DFT results

Formula, Symmetry, System, Functional, Surface formation energy [J/m²]
AlNbO3, Cm, (0 1 0) surface, r2SCAN, 2.36
Zr2N2Te, P-3m1, (01-11) surface, r2SCAN, 0.76